DFT results

HSE06 on r²SCAN geometries run on zinc selenide (ZnSe) [F4̄3m, No. 216], undissociated 60° dislocation, b = 1/2⟨110⟩, ξ ∥ ⟨110⟩, (111) glide plane, most favourable core geometry identified, periodic array of dipoles with cores spaced 19 Å (remark: not checked against measurements; the cell has little or no gap, so it may not be converged; a split core, whose energy depends on the cell) finished: line energy (core and elastic parts, mean of the Se and Zn cores) = 0.796 eV/Å
RPBE-D3(0) on r²SCAN+rVV10 geometries run on one CO2 molecule on free-standing monolayer h-BN with a triangular nine-atom hole (six B and three N) whose 9 rim atoms each carry one H (remark: r2SCAN+rVV10 missed its lab check on the few such cases measured) finished: adsorption energy (in its physisorption well, negative if bound) = -0.280 eV
r²SCAN+rVV10 run on antipolar orthorhombic Pbca HfO₂ with an aluminum cation fraction of 6.25% and a compensating oxygen-vacancy concentration of 1.56% of O sites, epitaxial constraint: polar phase (111), biaxial strain +1%, orientation of lowest energy for this phase, 1 SQS, Hf₃₀Al₂O₆₃ finished: volume per cation site = 32.90 Å³, mean in-plane stress (positive if tensile) = 4.2 GPa
HSE06 run on La-doped wurtzite Zn₀.₆₇Mg₀.₃₃O with La on 8.33% of cation sites and charge-compensating vacancies on 4.17% of cation sites, σ = 0, monodomain, single SQS configuration, Zn₂₆Mg₁₆La₄O₄₈ (remark: not checked against measurements) finished: elastic constant C11 = 165 GPa, elastic constant C12 = 89 GPa, elastic constant C13 = 83 GPa, elastic constant C33 = 162 GPa, elastic constant C44 = 39 GPa
r²SCAN ΔSCF on r²SCAN+rVV10 geometries run on bare Mo(110), Cl atom (bonded to Mo, and to 3 Mo of the surface) of intact adsorbed MoO2Cl2, coverage 0.89 per nm² (remark: not checked against measurements; partly dissociated, with a bond stretched by over 18%; at best metastable, as a reacted form is lower) finished: core-level Cl 2p3/2 binding-energy shift (relative to Cl bonded to Mo in gaseous MoO2Cl2, after adding the adsorbate-free surface's work function) = -2.41 eV, initial-state part of the Cl 2p3/2 shift (relative to Cl bonded to Mo in gaseous MoO2Cl2, after adding the adsorbate-free surface's work function) = 0.55 eV, final-state (screening) part of the Cl 2p3/2 shift (relative to Cl bonded to Mo in gaseous MoO2Cl2, after adding the adsorbate-free surface's work function) = -2.96 eV
B2GP-PLYP-D3(BJ)//ωB97X-D3(BJ) run on gas-phase dissociative ionization e⁻ + Ru(CO)3(tBu-dad) → Ru(CO)3⁺ + tBu-dad + 2 e⁻, tBu-dad: 1,4-di-tert-butyl-1,4-diazabutadiene (remark: not checked against measurements; spin-contaminated) finished: thermochemical threshold energy at 0 K = 10.37 eV
transition-state theory on optB88-vdW//r²SCAN+rVV10 run on amorphous Si3N4 with 4.3 NH2 and 4.3 NH per nm², carrying the product of Ru(tmm)(CO)3 → Ru(tmm)(CO)2* + CO, reaction Ru(tmm)(CO)2* + H2 → RuH(CO)2(tmm·H)* (and then RuC6H8O2 leaves to the gas), lateral cell area 1.16 nm², under 10 Pa of gas (remark: not checked against measurements; its edge-sharing tetrahedra may be unusually reactive; one patch of a glass that a learned potential made; the slab has a lower form) finished: log10 of the rate constant of the reaction from the adsorbed state in s⁻¹ (250 °C) = 2.9
HSE06-D3(BJ)//r²SCAN+rVV10 run on OH-terminated amorphous Al₂O₃ (7.2 OH nm⁻²), reaction O-H* + HfCl4 → O-HfCl3* + HCl, 1.11 nm² surface unit cell (remark: r2SCAN+rVV10 missed its lab check on barriers; one patch of a glass that a learned potential made; other bonds change too; the saddle may be that of another motion; the slab has a lower form) finished: transition-state energy (relative to the separated reactants) = -1.88 eV
HSE06 ΔSCF run on Si3N4 on Si(001), Si atom (bonded to 4 Si at 2.34 to 2.36 Å; 2.6 Å from the defect's centre; 7.8 Å into the Si from the interface) at interstitial H (charge -1; 8.1 Å into the Si from the interface) in a stack (remark: atoms' shifts narrowly missed their lab check; one small model of the interface; the frozen core made Si's shifts 12% too large in test molecules) finished: core-level Si 2p binding-energy shift (relative to the same atom without the defect) = -0.57 eV
RPBE//rev-vdW-DF2 run on the reaction RhH(CO)3* → Rh(CO)3* + H* on Rh(111) finished: activation barrier from the adsorbed reactant = 0.34 eV
ωB97X-D3(BJ) run on gaseous Co(CO)2⁺, triplet, cation of: dicarbonylcobalt finished: Co-C distance (center to ligand) = 1.951 Å, C-Co-C angle = 180 degrees
ωB97M-V/SMD//B3LYP-D4 run on aqueous cleavage of the Hf-O bond of Hf(OH)3-OTi(OH)3 (a cluster model of doped or mixed HfO2) by HF with H3O⁺, pathway with the new ligand coordinating to the metal first, 3 additional explicit waters, preformed etchant complex at 1 mol/L (remark: this method missed its lab check; includes the metal's uptake of water; the metal may hold too few waters; forms with a further bridge, which can be much lower, were left out) finished: Gibbs energy of the reactant complex relative to the separated reactants (25 °C) = -97.3 kJ/mol, Gibbs energy of the first transition state relative to the separated reactants (Hf-F forms, 25 °C) = -57.0 kJ/mol, Gibbs energy of the first intermediate relative to the separated reactants (with the bond whole and a new group other than water on the metal, 25 °C) = -132.7 kJ/mol, Gibbs energy of the second intermediate relative to the separated reactants (with the bond whole and a new group other than water on the metal, 25 °C) = -87.0 kJ/mol, Gibbs energy of the product complex relative to the separated reactants (25 °C) = -92.8 kJ/mol
r2SCAN run on a-InGaZnO₄ (low density, 4.75 g/cc), Zn atom (bonded to 4 O at 1.91 to 2.15 Å), quenched structure 2, no defects (remark: such values missed their lab check; a learned potential made the glass) finished: quadrupole coupling C_Q of ⁶⁷Zn = 43.9 MHz, field-gradient asymmetry η = 0.62
rev-vdW-DF2 run on reaction H₂O* + F* → HF* + OH* on Ir(111) precovered with 13.6 F per nm², 1.03 nm² surface supercell (remark: this method missed its lab check on clean surfaces' barriers; the clean surface's value is doubtful; the barrier may be too low, as DFT didn't follow the whole path) finished: energy of the transition state less that on the clean surface, both relative to the gas = -1.06 eV
B2GP-PLYP-D3(BJ)//ωB97X-D3(BJ) run on NiCl(g) + e⁻ → Ni(g) + Cl⁻(g) (remark: not checked against measurements; the double hybrid and the other functionals disagree; spin-contaminated; an electronic state is unsure) finished: thermochemical threshold energy at 0 K = -0.68 eV
ωB97M(2) with measured sublimation enthalpies run on reaction Ru(EtCp)(dmpd)(g) + 2 CH3OH(g) → Ru(s) + 7 C2H4(g) + 2 CO(g), dmpd: 2,4-dimethylpentadienyl (remark: the same calculation in ωB97M-V missed its lab check) finished: reaction enthalpy at 298 K = 4.96 eV
r²SCAN with semicore states run on a-In-Zn-O (cation ratio In:Zn = 1:1), O atom (bonded to 2 In and 2 Zn at 2.02 to 2.34 Å), quenched structure 3, no defects (remark: such values missed their lab check; a learned potential made the glass) finished: quadrupole coupling C_Q of ¹⁷O = -2.64 MHz
transition-state theory on r²SCAN+rVV10 run on H/Ge(001)-(2×1) with ε∥ = −1.5%, reaction H* + H* → H2(g) (recombinative desorption) at the two atoms of one dimer (Ge-H and Ge-H), surface cell area 2.48 nm² (remark: this method missed its lab check on barriers) finished: log10 of the rate constant of crossing the barrier in s⁻¹ (300 °C) = -4.7, log10 of the rate constant of crossing the barrier in s⁻¹ (400 °C) = -1.9, log10 of the rate constant of crossing the barrier in s⁻¹ (500 °C) = 0.1
HSE06 run on β-Ga₂O₃ [C2/m, No. 12], v_Ga, charge -1, spin 1, on the Ga site with 4 O at a mean 1.84 Å, about C2h symmetry, nucleus: Ga with 4 O at 1.82 to 1.88 Å, 3.24 Å from the atom with the most spin, mean of 4 alike (remark: the isotropic part lacks core polarization) finished: principal ⁶⁹Ga hyperfine value (smallest in size) = -1.13 MHz, principal ⁶⁹Ga hyperfine value (middle in size) = -1.70 MHz, principal ⁶⁹Ga hyperfine value (largest in size) = -1.77 MHz
r2SCAN run on CoSi2 [Fm-3m], free-standing 0.61 nm thick (111) film, 6 atomic layers, both faces Si-terminated and cut 0.77 Å above the next Co layer, with 8.2 N atoms/nm² adsorbed in an ordered layer on the top face, 300 K, current along [1-21] (remark: not checked against measurements; the adsorbed layer is unstable against desorbing as molecules) finished: ballistic conductance per width (Fermi level shifted by -0.2 eV) = 6.32 G₀/nm, ballistic conductance per width (Fermi level shifted by -0.1 eV) = 5.79 G₀/nm, ballistic conductance per width (Fermi level shifted by +0.1 eV) = 4.72 G₀/nm, ballistic conductance per width (Fermi level shifted by +0.2 eV) = 4.07 G₀/nm
rev-vdW-DF2//r²SCAN+rVV10 run on clean, unfunctionalized surface of amorphous HfO₂, inhibitor layer of aniline (bound by aniline → C6H6N* + H*), 1.19 nm² surface unit cell (remark: r2SCAN+rVV10 missed its lab check on layers' densities and losses; one patch of a glass that a learned potential made) finished: reaction energy per added molecule (from 0 to 0.8 per nm²) = -1.72 eV, reaction energy per added molecule (from 0.8 to 1.7 per nm²) = -1.80 eV, reaction energy per added molecule (from 1.7 to 2.5 per nm²) = -0.79 eV
rev-vdW-DF2 run on hydroxylated α-cristobalite SiO₂(101) (single silanols, 4.9 OH/nm²), band of the O-H stretch of hydrogen-bonded OH bonded to Si (one mode per cell) at the reacting site before the step Hf-O-H* + SiH3(NiPr2) → Hf-O-SiH3* + HNiPr2 (earlier: HfCl4 binds at O-H and loses Cl as HCl, then H2O replaces the grafted group's Cl with OH, releasing HCl (three times)), 1.6 nm² supercell finished: mean length of the stretching bonds = 0.994 Å
r²SCAN+rVV10 run on a free-standing (101) film of 8 cation layers cut from tetragonal (P42/nmc) Hf0.5Zr0.5O2, indexed on a 3.6 × 3.6 × 5.2 Å cell, Hf and Zr in alternate planes, in-plane lattice relaxed, with areas as cut, bare (remark: not checked against measurements) finished: mean bond length of O bound to 3 cations (at the face with the higher vacuum level) = 2.19 Å, mean Bader charge of O bound to 3 cations (at the face with the higher vacuum level) = -1.34 e, mean bond length of O bound to 4 cations (at the face with the higher vacuum level) = 2.19 Å, mean Bader charge of O bound to 4 cations (at the face with the higher vacuum level) = -1.34 e
r2SCAN run on amorphous In-Ga-Zn oxide (In:Ga:Zn = 1:3:6), Ga atom (bonded to 4 O; 3.90 Å from the defect) at interstitial H (charge -1; as H on metal; nearest metals Zn at 1.7 Å, In at 1.8 Å, In at 2.7 Å, Zn at 3.3 Å and In at 3.4 Å) (remark: such values missed their lab check; a learned potential made the glass; usually not the lowest form at this charge; the sign means little, as η is near 1) finished: quadrupole coupling C_Q of ⁷¹Ga = -24.3 MHz, field-gradient asymmetry η = 0.95
r2SCAN run on a-In-Ga-O (cation ratio In:Ga = 1:2), O atom (bonded to 1 In and 3 Ga; to 1 In and 2 Ga without the defect; 2.47 Å from the defect) at interstitial H (charge -1; as H on metal; nearest metals In at 1.9 Å, In at 1.9 Å, Ga at 2.7 Å, Ga at 2.8 Å and Ga at 3.3 Å) (remark: not checked against measurements; a learned potential made the glass; usually not the lowest form at this charge; without the cell's charged background, about 0.2 eV higher per unit of positive charge; with the core hole its sign may differ) finished: initial-state O 1s binding-energy shift (relative to its element's mean in the defect-free film) = -0.11 eV, initial-state O 1s binding-energy shift (relative to the same atom without the defect) = 0.14 eV
r²SCAN+rVV10 run on otherwise H-covered Si(110), loss peak (mostly the Si-H stretch of SiH bonded to three Si) in the infrared difference spectrum (after less before, reacting groups only, field normal to the surface, 20 cm-1 line width) of the step SiH2Cl2(g) → SiHCl2* + H* (at two bonded surface atoms (bare Si and bare Si)), 1.3 nm² cell (remark: not checked against measurements; this method's intensities are noisy on Si and Ge, and weak ones by twofold or more; the product may have lower forms) finished: infrared intensity lost (per cell, as that of one line of the same height) = 17 km/mol
r²SCAN-D4/SMD//B3LYP-D4 run on Si-O bond breaking by acid hydrolysis (H₃O⁺, aqueous) in the Si(OH)F₂-OSiH₃ cluster model of SiO₂, associative attack at 1 molar etchant, with 3 more water molecules included explicitly (remark: this method missed its lab check; probably too high, as the hydronium must stay beside the bond) finished: Gibbs energy of the fourth transition state relative to the separated reactants (Si-O breaks and H transfer, 25 °C) = 65.9 kJ/mol, Gibbs energy of the product complex relative to the separated reactants (25 °C) = 46.0 kJ/mol
ωB97M-V/SMD//B3LYP-D4 run on the first intermediate in the aqueous cleavage of the Si-N bond of Si(NHSiH3)2F-NHSiH3 (a cluster model of silicon nitride) by HF with HCl, 3 further explicit waters, etchant at 1 mol/L, its parts already together, associative path; at this point: adduct finished: Si-N Wiberg bond order (bond to the leaving group) = 0.51, intrinsic atomic orbital charge on the central Si = 1.83 e, intrinsic atomic orbital charge on the leaving N = -0.94 e
PBEsol run on indium at the coincidence-lattice interface between the (111) face of Cu and the (0001) face of Ru, one solute atom per 0.72 nm², with Ru strained -2.7% and -2.7% to fit a 13:12 surface-cell match at 16.1° rotation (remark: not checked against measurements; an idealized interface, with no sites tried inside the Ru) finished: segregation energy from a substitutional site in bulk Cu (negative if bound) (most stable site) = -0.26 eV
r²SCAN+rVV10 run on capacitor at V = 0 (film: wurtzite AlN (0001), both electrodes: NiSi₂ (001) with Si termination), 8 cation planes thick, fluorite-type NiSi2 strained to fit the film, abrupt single-domain model, at the interface that the polarization points away from (remark: not checked against measurements; an electrode reconstructed) finished: areal density of contacts from the film's N to the electrode's Si = 12.0 per nm², shortest length of contacts from the film's N to the electrode's Si = 1.84 Å, mean length of contacts from the film's N to the electrode's Si = 1.88 Å, areal density of contacts from the film's Al to the electrode's Si = 4.0 per nm², shortest length of contacts from the film's Al to the electrode's Si = 2.70 Å, mean length of contacts from the film's Al to the electrode's Si = 2.71 Å
ωB97M-V//ωB97X-D3(BJ) run on gas-phase dissociative ionization e⁻ + Si(OH)2(OMe) → Si(OH)(OMe) + OH⁺ + 2 e⁻ (remark: not checked against measurements) finished: thermochemical threshold energy at 0 K = 16.18 eV
ωB97X-D3(BJ) run on gaseous WF5(NH2)⁻, doublet, anion of: amidopentafluorotungsten finished: shortest W-F distance (center to ligand) = 1.885 Å, longest W-F distance (center to ligand) = 1.964 Å, W-N distance = 1.960 Å, smallest F-W-F angle = 85 degrees, largest F-W-F angle = 177 degrees, smallest F-W-N angle = 88 degrees